Computed values

| Formula | Space group | Case | Theory | Surface energy [J/m2] |
|---|---|---|---|---|
| orthorhombic Ag2HgSe4Si(0 1 0) | Pmn21 | - | r2SCAN | 0.15 |
| half-Heusler AuMnSn(1 0 0) | - | - | r2SCAN | 1.04 |
| orthorhombic AsCo6Mn5(0 1 0) | Cmmm | - | r2SCAN | 2.01 |
| rhombohedral O12RuTm6(0001) | R-3 | - | r2SCAN | 0.91 |
| tetragonal AuCuSiTe4Zn(1 0 3) | I-4 | - | r2SCAN+rVV10 | 0.42 |
| (C4H4N2)(C2I2) | P-1 | (10-1) surface | r2SCAN+rVV10 | 0.21 |
| orthorhombic Ca2O4Ti(1 1 1) | Pbam | - | r2SCAN | 0.89 |
| cubic AsCoS(1 0 0) | P213 | nonmagnetic calculation | r2SCAN | 1.17 |
| Ca2HgZnS4 | I-4 | (102) surface | r2SCAN | 0.47 |
| orthorhombic Rb3SbSe4(1 1 1) | Pnma | - | r2SCAN+rVV10 | 0.27 |
| monoclinic Ag2B2SeTe3(3 0 -1) | C2 | - | r2SCAN | 0.25 |
| orthorhombic MgN6(1 1 5) | Fddd | - | r2SCAN | 0.08 |
| Bi4(P2Se6)3 | P21/c | (102) surface | r2SCAN+rVV10 | 0.32 |
| orthorhombic Pd2Se(3 0 1) | Pnma | - | r2SCAN | 0.56 |
| tetragonal Co7Fe3(1 0 5) | P4/mmm | - | r2SCAN | 2.61 |
| trigonal Ba3ClO2(01-13) | P-3m1 | - | r2SCAN | 0.27 |